AlNbO4 (space group P-4m2), at 4 GPa by GGA-PBE -> volume 10 Å^3/atom